- CaAlBiO [P63mc]: SOGGA11 formation energy -1.4 eV/atom
- F6InNaRb2 [I4/m], (110) plane strained biaxially by +3.6%: GGA-PBEsol length of lattice vector c 9.012 angstrom, calculated density 4.082 g/cc, nearest-neighbor distance averaged over all atoms 2.276 angstrom, shortest In–neighbor distance in the first coordination shell 2.072 angstrom, longest center-to-vertex distance in the In coordination polyhedron 2.103 angstrom, (110) out-of-plane strain -2.147 %
- AlBa2O6Ta [Fm-3m]: LDA formation energy -3.4 eV/atom
- As2B2In2PSb [Pm]: AM05 formation energy 0.2 eV/atom
- Ca2ZnO2ClBr [I4mm]: SevenNet-l3i5+D3(BJ) (machine-learned potential) lowest zone-center optical phonon frequency (negative if imaginary) 84.95 cm^-1
- PRu2SiY [I4mm], in the YFe2SiP lattice: TM average DOS within approximately ±0.2 eV of the Fermi level 0.415 states/eV per atom
- Zn3Al [R-3m]: mBEEF mean atomic volume 15 A^3/atom
- ZrHf2C2 [Immm]: HISS average DOS within approximately ±0.2 eV of the Fermi level 0.368 states/eV per atom
- ordered HfTe1.5Se0.5 [Cm]: rVV10 mean atomic volume 30 A^3/atom
- Br4ClIIn2 [P1]: r2SCAN+rVV10 (remark: doubtful: it includes the strain energy of another functional's geometry) formation energy -1.2 eV/atom
- InGa3PAs3 [R3m], +3% uniaxial strain along [1-100]: r2SCANh calculated smallest valence-to-conduction band gap at the same k-point 0.796 eV, strain energy 7.326 meV/atom, axial stress under uniaxial loading (tensile positive) 3.343 GPa
- wolframite-type O4ScTa, (010) plane strained biaxially by +1.5%: HSE12s calculated energy band gap 6.0 eV
- GeHf2O8Zr [C222]: HSE calculated energy band gap 5.7 eV
- AlAu2 [I4/mcm]: HSEsol calculated energy band gap 0.0 eV [expt.: AlAu2 (phase not stated): band gap = 0 eV (metallic, no gap)]
- FrOsF6 [R-3]: HSE largest on-site spin moment 1.728 Bohr magnetons
- Cu2HgGeTe3Se [Cm]: HSE (remark: doubtful: it includes the strain energy of another functional's geometry) formation energy -0.3 eV/atom
- CoSi [Pnma], (001) plane strained biaxially by -1.2%: GGA-PBEsol mean atomic volume 11 A^3/atom
- AgMgO4Sb [I-4]: PBEsol+D3(BJ) average electron effective mass 0.37 m_e
- BeMg3Te4 [Cm]: r²SCAN calculated density 3.997 g/cc, nearest-neighbor distance averaged over all atoms 2.627 angstrom, unit-cell parameter b 4.390 angstrom, length of lattice vector c 7.722 angstrom, conventional-cell β 99.41 deg, avg. distance from Mg to its 4 NNs 2.783 angstrom
- LiTlO [R-3m]: r2SCAN+D3(BJ) formation energy -1.4 eV/atom
- Cs4SeS5 [Cm], on the lattice of Fr4SeS5: r2SCAN+D4 calculated energy band gap 1.5 eV
- Al4NP2As [Pmm2]: HISS+SOC calculated energy band gap 1.9 eV
- MoPt2 [Immm], (100) plane strained biaxially by +0.8%: HSE (remark: without LO-TO splitting) top zone-centre optical mode 180 cm^-1
- BaO3PbSn [Cc]: LAK (remark: doubtful: it includes the strain energy of another functional's geometry) energy of mixing ΔE_mix (reference states: BaSn2O3 and BaPb2O3, both in space group C2/c) -14.94 meV/atom